DFT results

r2SCAN run on ZnBeGe2N4 (Pc), (230) slab (remark: may be polar) finished: γ_surf = 2.12 J m⁻²
r2SCAN run on CaBeO2 (calcium beryllium oxide) (P3_121), (01-12) slab finished: γ_surf = 1.36 J m⁻²
r2SCAN run on Ti-Mn-Fe compound Ti2MnFe3 (P6_3/mmc), (10-12) slab finished: γ_surf = 2.53 J m⁻²
r2SCAN run on Li4MgGe (lithium magnesium germanide) (P-3m1), (01-14) slab finished: γ_surf = 0.58 J m⁻²
r²SCAN+rVV10 run on NaCuS2 (sodium copper sulfide) (P2_1/c), (10-1) slab (remark: may be polar) finished: γ_surf = 0.48 J m⁻²
r2SCAN run on Ca-Co-Ga compound CaCo2Ga3 (Cmcm), (100) slab finished: γ_surf = 1.09 J m⁻²
r2SCAN run on CuSbSe (Pbcn), (001) slab finished: γ_surf = 0.36 J m⁻²
r2SCAN run on HgGa2O4 (mercury gallium oxide) (Fd-3m), (100) slab finished: γ_surf = 0.83 J m⁻²
r2SCAN run on Ba2CoH6 (Fm-3m), (110) surface finished: γ_surf = 0.59 J m⁻²
r²SCAN+U+rVV10 run on Ba2Ag2O5 (barium silver oxide) (Pna2_1), (111) slab (remark: perhaps lowered by a distortion) finished: γ_surf = 0.89 J m⁻²
r2SCAN run on MnPd5 (Cmmm), (001) surface finished: γ_surf = 1.76 J m⁻²
r²SCAN+rVV10 run on Ag2I3Br (P2_1/m), (10-1) slab finished: γ_surf = 0.14 J m⁻²
r2SCAN run on Hf-Pt-Ga compound HfPtGa (P-62c), (10-12) slab finished: γ_surf = 1.84 J m⁻²
r²SCAN+rVV10 run on Cd4Te3Se (Pmn2_1), (010) slab finished: γ_surf = 0.35 J m⁻²
r2SCAN run on LaMg2Ni9 (R-3m), (02-21) surface finished: γ_surf = 1.77 J m⁻²
r²SCAN+rVV10 run on chalcopyrite LiInSe2 (I-42d), (110) slab finished: γ_surf = 0.56 J m⁻²
r2SCAN run on Tb2PtGe3 (terbium platinum germanide) (P6/mmm), (11-21) slab finished: γ_surf = 1.09 J m⁻²
r2SCAN run on MgBeSi2P4 (I-4), (100) surface finished: γ_surf = 0.96 J m⁻²
r2SCAN run on orthorhombic perovskite CaHfO3, (001) slab finished: γ_surf = 1.42 J m⁻²
r2SCAN run on CuPdS2 (copper palladium sulfide) (Pmna), (010) slab finished: γ_surf = 0.63 J m⁻²
r²SCAN+rVV10 run on Li2BeI4 (I-42m), (001) surface finished: γ_surf = 0.25 J m⁻²
r2SCAN run on PmCu (Cmcm), (111) surface finished: γ_surf = 1.02 J m⁻²
r2SCAN run on Li2BaGa2Ge2 (lithium barium gallium germanide) (R-3m), (10-17) slab finished: γ_surf = 0.62 J m⁻²
r2SCAN run on YPt2B (yttrium platinum boride) (P6_222), (20-23) slab finished: γ_surf = 1.96 J m⁻²
r2SCAN run on Na3BrCl2 (P-3m1), (10-13) slab finished: γ_surf = 0.26 J m⁻²
r2SCAN run on SrCaMnO4 (strontium calcium manganese oxide) (I4mm), (001) slab finished: γ_surf = 0.77 J m⁻²
r2SCAN run on Mn-Ir compound Mn5Ir (Cmmm), (100) slab finished: γ_surf = 1.96 J m⁻²
r2SCAN run on La3AlS6 (lanthanum aluminum sulfide) (Cmc2_1), (221) slab finished: γ_surf = 0.58 J m⁻²
r²SCAN+rVV10 run on elpasolite Cs2LiYCl6, (111) slab (remark: may be polar) finished: γ_surf = 0.54 J m⁻²
r2SCAN run on Ti3Se4 (titanium selenide) (P6_3/m), (21-30) slab finished: γ_surf = 0.65 J m⁻²
r2SCAN run on TiVW2 (Fm-3m), (331) surface finished: γ_surf = 2.92 J m⁻²
r2SCAN run on Fe-Co compound Fe3Co4 (I4/mmm), (001) slab finished: γ_surf = 2.79 J m⁻²